DFT results

crystal & symmetry & case & functional & remark & result \\
\hline
diamond cubic silicon & - & Si_{i}, spin magnetic moments of 1 and 0 μB in charge states +1 and 0, respectively, metastable in charge state 0 & HSE06 & one charge is never the lowest (negative U); such energies were too low in their lab check & vertical emission energy if radiative (electron capture at charge +1) 0.20 eV; vertical photoionization energy (electron release from charge 0) 0.83 eV; vertical emission energy if radiative (hole capture at charge 0) 0.31 eV; vertical photoionization energy (hole release from charge +1) 0.94 eV \\
monoclinic ZrO2 & P21/c & Sn on Zr's site, net spin 1 μB at charge -1 and 0 μB at charge -2 & DD-r2SCAN & one charge is never the lowest (negative U); the host also self-traps holes; such values missed their lab check & vertical emission energy if radiative (hole capture at charge -2) 3.42 eV; vertical photoionization energy (hole release from charge -1) 5.68 eV \\
carbon & Fd-3m & Y_{C}, spin magnetic moments of 1 and 0 μB in charge states +2 and +1, respectively & HSE06 & may be a broken-symmetry spin state; the spin is unsure; such energies were too low in their lab check & vertical emission energy if radiative (electron capture at charge +2) 4.82 eV; vertical photoionization energy (hole release from charge +2) 0.47 eV \\
monoclinic HfO2 & P21/c & C on O's site next to Sn on Hf's site, on the O site with 3 Hf neighbours at a mean 2.08 Å, net spin 0 μB at charge +2 and 1 μB at charge +1, in a metastable form at charge +2 & HSE06 & a lower electronic state was found; one charge is never the lowest (negative U); the host also self-traps holes; such energies were too low in their lab check & vertical emission energy if radiative (hole capture at charge +1) 1.04 eV; vertical photoionization energy (hole release from charge +2) 3.66 eV \\